Simulation summary

[r2SCAN-D4//ωB97X-D3(BJ)] gaseous WF2(OH)⁺, singlet, cation of: difluoro(hydroxo)tungsten (remark: a ground state's spin is unsure): relative electronic energy of the triplet (singlet = 0) = 0.03 eV
[r2SCAN-D4//ωB97X-D3(BJ)] gaseous TaCl3(OEt)⁻, singlet, anion of: trichloro(ethoxo)tantalum: relative electronic energy of the triplet (singlet = 0) = 0.18 eV
[B2GP-PLYP-D3(BJ)//ωB97X-D3(BJ)] gaseous Co(SiCl3)(CO)3, name: tricarbonyl(trichlorosilyl)cobalt: relative electronic energy of the triplet (singlet = 0) = 1.71 eV
[B2GP-PLYP-D3(BJ)//ωB97X-D3(BJ)] gaseous Ni(dmap)2, name: bis(1-dimethylamino-2-propoxo)nickel: relative electronic energy of the triplet (singlet = 0) = 0.22 eV
[PBE0-D3(BJ)//ωB97X-D3(BJ)] gaseous ScI2⁻, singlet, anion of: scandium diiodide: relative electronic energy of the triplet (singlet = 0) = 0.06 eV
[ωB97M-V//ωB97X-D3(BJ)] gaseous Fe(CO)2(NO)⁻, singlet, anion of: dicarbonyl(nitrosyl)iron (remark: the triplet is spin-contaminated, so the true gap may differ much; a ground state's spin is unsure; spin-contaminated): relative electronic energy of the triplet (singlet = 0) = 0.39 eV
[PBE0-D3(BJ)//ωB97X-D3(BJ)] gaseous MoCp2Br⁻, singlet, anion of: bromobis(cyclopentadienyl)molybdenum: relative electronic energy of the triplet (singlet = 0) = 0.34 eV
[ωB97M-V//ωB97X-D3(BJ)] gaseous Mo(OMe)4, name: tetramethoxomolybdenum (remark: a ground state's spin is unsure): relative electronic energy of the triplet (singlet = 0) = 0.03 eV
[r2SCAN-D4//ωB97X-D3(BJ)] gaseous Ta(NEtMe)3, name: tris(ethylmethylamido)tantalum: relative electronic energy of the triplet (singlet = 0) = 0.07 eV
[ωB97M-V//ωB97X-D3(BJ)] gaseous RuEt(CO)⁺, singlet, rearranged, cation of: carbonyl(ethyl)ruthenium (remark: a ground state's spin is unsure): relative electronic energy of the triplet (singlet = 0) = 0.10 eV
[B2GP-PLYP-D3(BJ)//ωB97X-D3(BJ)] gaseous IrOF3, name: trifluorooxoiridium: relative electronic energy of the triplet (singlet = 0) = 0.36 eV
[PBE0-D3(BJ)//ωB97X-D3(BJ)] gaseous MnMe(CO)3, name: tricarbonyl(methyl)manganese (remark: a ground state's spin is unsure): relative electronic energy of the triplet (singlet = 0) = -0.04 eV, electronic energy of the quintet relative to the singlet = 0.21 eV